Within RPBE, C located at the Σ5 (001) twist grain boundary of bcc Mo (one solute atom per 0.99 nm²) (remark: the same calculation in r2SCAN missed its lab check) is found to have a segregation energy from interstitial solution in bulk molybdenum to the energetically most favourable site (negative if bound) of -2.69 eV.

Within r2SCAN, N at the coincidence interface of Mo(110) with β-Si3N4(0001) (most stable interstitial site, one solute atom per 1.05 nm², matched at 15:2 surface cells, rotated by 19.5°, Si3N4 strained by 3.6% and 1.5%) (remark: not checked against measurements; an idealized interface, with no sites tried inside the Si3N4) is found to have an impurity segregation energy, bulk Mo interstitial site as zero (negative = exothermic segregation) of -2.03 eV.

Within RPBE, H at the coincidence interface of Mo(110) with bcc Ta(110) (one solute atom per 0.63 nm², matched at 9:8 surface cells, rotated by 19.5°, Ta strained by 1.1% and 1.1%) (remark: not checked against measurements; an idealized interface, with no sites tried inside the Ta; an atom of the conductor has entered the other material) is found to have a segregation energy from interstitial solution in bulk molybdenum to the energetically most favourable site (negative if bound) of -0.63 eV.